Computed values

crystal & case & method & remark & result \\
\hline
a-InGaZnO4 at a low density of 5.53 g/cm³ & O atom (bonded to 2 In and 2 Zn; 3.62 Å from the defect) at an O vacancy holding one H (charge -1; as H on metal; the missing O was bonded to 1 Ga and 2 Zn; nearest metals Ga at 1.6 Å, Zn at 2.4 Å, Zn at 2.8 Å, Zn at 3.3 Å and Ga at 3.3 Å) & r2SCAN & not checked against measurements; a learned potential made the glass; metals trap two of the electrons, and in HSE06 such forms are almost never as stable as charge +1; without the cell's charged background, about 0.2 eV higher per unit of positive charge; with the core hole its sign may differ & initial-state O 1s binding-energy shift (relative to its element's mean in the defect-free film) 0.05 eV; initial-state O 1s binding-energy shift (relative to the same atom without the defect) 0.14 eV \\
In-Ga-Zn oxide (amorphous, 1:1:2 metal atomic ratio) & O atom (bonded to 2 In and 1 Ga; to 2 In, 1 Ga and 1 Zn without the defect; 3.43 Å from the defect) at an O vacancy (charge +2; the missing O was bonded to 2 In and 2 Zn; nearest metals Zn at 2.1 Å, In at 2.1 Å, In at 2.5 Å, Zn at 2.7 Å and Zn at 3.3 Å) & r2SCAN & not checked against measurements; a learned potential made the glass; without the cell's charged background, about 0.2 eV higher per unit of positive charge; with the core hole its sign may differ & initial-state O 1s binding-energy shift (relative to its element's mean in the defect-free film) 0.04 eV; initial-state O 1s binding-energy shift (relative to the same atom without the defect) -0.15 eV \\
In-Ga-Zn oxide (amorphous, 2:1:1 metal atomic ratio) & O atom (bonded to 3 In and 1 Ga; 3.15 Å from the defect) at an O vacancy holding one H (charge +1; as H on metal; the missing O was bonded to 2 Ga and 1 Zn; nearest metals Ga at 1.9 Å, Zn at 1.9 Å, Ga at 2.4 Å, Ga at 2.4 Å and Ga at 3.4 Å) & r2SCAN & not checked against measurements; a learned potential made the glass; without the cell's charged background, about 0.2 eV higher per unit of positive charge; with the core hole its sign may differ & initial-state O 1s binding-energy shift (relative to its element's mean in the defect-free film) 0.49 eV; initial-state O 1s binding-energy shift (relative to the same atom without the defect) 0.06 eV \\
In-Ga-Zn oxide (amorphous, 3:2:1 metal atomic ratio) & O atom (neighbours Zn at 1.91 Å (which has 4 O), In at 2.16 Å (5 O), In at 2.24 Å (6 O), In at 2.33 Å (6 O)), defect-free, melt-quenched sample 2 & r2SCAN & not checked against measurements; a learned potential made the glass & initial-state O 1s binding-energy shift (relative to its element's mean in the defect-free film) 0.10 eV \\
In-Ga-Zn oxide (amorphous, 4:2:3 metal atomic ratio) & O atom (bonded to 2 In and 1 Ga; 2.79 Å from the defect) at an O vacancy holding two H (charge +2; as one H on metal and a hydroxyl; the missing O was bonded to 4 In; nearest metals In at 2.1 Å, In at 2.3 Å, In at 2.6 Å, In at 2.6 Å and In at 3.3 Å) & r2SCAN & not checked against measurements; a learned potential made the glass; without the cell's charged background, about 0.2 eV higher per unit of positive charge; with the core hole its sign may differ & initial-state O 1s binding-energy shift (relative to its element's mean in the defect-free film) 0.37 eV; initial-state O 1s binding-energy shift (relative to the same atom without the defect) 0.32 eV \\
amorphous In-Ga oxide (In:Ga = 1:5) & O atom (bonded to 3 Ga; 3.74 Å from the defect) at an O vacancy holding one H (charge +1; as H on metal; the missing O was bonded to 3 Ga; nearest metals Ga at 1.8 Å, Ga at 1.8 Å, Ga at 2.2 Å, Ga at 3.5 Å and Ga at 3.9 Å) & r2SCAN & not checked against measurements; a learned potential made the glass; without the cell's charged background, about 0.2 eV higher per unit of positive charge; with the core hole its sign may differ & initial-state O 1s binding-energy shift (relative to its element's mean in the defect-free film) 1.01 eV; initial-state O 1s binding-energy shift (relative to the same atom without the defect) 0.00 eV \\
amorphous In-Ga mixed oxide with a molar In-to-Ga ratio of 1:2 & O atom (bonded to 1 In and 3 Ga; to 3 Ga without the defect; 3.36 Å from the defect) at an O vacancy (charge 0; the missing O was bonded to 1 In and 3 Ga; nearest metals In at 1.8 Å, Ga at 1.9 Å, Ga at 2.3 Å, Ga at 2.3 Å and Ga at 3.2 Å) & r2SCAN & not checked against measurements; a learned potential made the glass; with the core hole its sign may differ & initial-state O 1s binding-energy shift (relative to its element's mean in the defect-free film) 0.95 eV; initial-state O 1s binding-energy shift (relative to the same atom without the defect) 0.34 eV \\
am-In2O3 & O atom (bonded to 4 In; 3.17 Å from the defect) at an O vacancy holding two H (charge +2; as one H on metal and a hydroxyl; the missing O was bonded to 4 In; nearest metals In at 2.0 Å, In at 2.1 Å, In at 2.7 Å, In at 2.8 Å and In at 3.8 Å) & r2SCAN & not checked against measurements; a learned potential made the glass; without the cell's charged background, about 0.2 eV higher per unit of positive charge; with the core hole its sign may differ & initial-state O 1s binding-energy shift (relative to its element's mean in the defect-free film) 0.17 eV; initial-state O 1s binding-energy shift (relative to the same atom without the defect) 0.04 eV \\